| crystal | space group | system | functional | remark | result |
|---|---|---|---|---|---|
| intermetallic CuInSn(101) surface | P4₂/mmc, no. 131 | 3.6 Å thin film | r2SCAN meta-GGA | - | surface energy 0.60 J/m² |
| Mn₂As₂Se₅S₃ | P1, no. 1 | - | rev-vdW-DF2 | - | theoretical band gap 0.00 eV |
| LaSbO₄(001) surface | C2/c, no. 15 | 10.2 Å thin film | GGA-PBEsol | - | surface energy 1.07 J/m² |
| intermetallic TiNb₂Ga₂ | - | (100) slab, thickness ≈ 14 Å, indices referred to the ordered cell, In substituted for the outermost Ga | GGA-PBEsol | - | mean distance to the nearest neighbour 2.608 Å; height between the outermost atoms 12.98 Å; distance from a replaced site to the nearest atom of the rest of the film 2.751 Å |
| ScGe2 | Cmcm | (001) surface, 9.4 Å film | r2SCAN meta-GGA | - | density of states within about 0.2 eV of the Fermi level 0.375 states/eV per atom |
| silver zinc aluminum selenide AgZn₂AlSe₄ | I4̄2m, no. 121 | substitutional Sb on the Se site, substitution level 1/16 | r2SCAN meta-GGA | doubtful | net spin moment of the cell 0.333 μB; largest spin moment on one atom 0.083 μB |
| MgAg2SiSSe3 | Cm | (010) surface, 8.1 Å film | HSE06 hybrid DFT | - | mean distance to the nearest neighbour 2.346 Å; distance between the film's outermost nuclei 8.169 Å; shortest distance between two atoms 2.205 Å |
| Ba₃NaSbO₆ | R3̄c, no. 167 | neutral antisite Na on the Ba sublattice, 44-atom simulation cell | DFT-LDA | doubtful: the moment doesn't fit the electron count, so bands are partly filled on this k-mesh | net spin moment of the cell 0.600 μB; largest spin moment on one atom 0.022 μB |